DFT results

With SevenNet-0 (machine-learned potential), we obtain for Rb3NiO2 (space group P4_2/mnm) (uniaxial strain ε = +2.25% along [110]) a mean atomic volume of 25.7 Å³ per atom.